Calculated properties

Compound	Case	Theory	Remark	Result
melt-quenched amorphous InGaZnO4 (quench rate 3 K/ps)	O atom (neighbours Zn at 1.85 Å (which has 4 O), Ga at 1.91 Å (5 O), In at 2.21 Å (6 O); 2.18 Å from the defect) at an O vacancy holding one H (charge +1; as H on metal; the missing O was bonded to 1 In, 1 Ga and 2 Zn; nearest metals Ga at 1.9 Å, Zn at 2.1 Å, Zn at 2.5 Å, In at 2.6 Å and Ga at 3.5 Å)	LAK ΔSCF on r2SCAN geometries	not checked against measurements; a learned potential made the glass; without the cell's charged background, about 0.2 eV higher per unit of positive charge	ΔBE(O 1s) relative to the O mean in the defect-free film -0.66 eV
dried amorphous SiO2, with strained, exposed Si and 1.4 free OH per nm²	tetrakis(ethylmethylamido)hafnium adsorbed, 1.45 nm² cell	transition-state theory on HSE06-D3(BJ)//r2SCAN+rVV10	not checked against measurements; one patch of a glass that a learned potential made; the slab has a lower form	Arrhenius desorption activation energy of the intact molecule at 250 °C 3.53 eV; log10(k_des/s⁻¹) for molecular desorption at 150 °C -18.0; log10(k_des/s⁻¹) for molecular desorption at 250 °C -10.0; log10(k_des/s⁻¹) for molecular desorption at 350 °C -4.5; log10(k_des/s⁻¹) for molecular desorption at 450 °C -0.6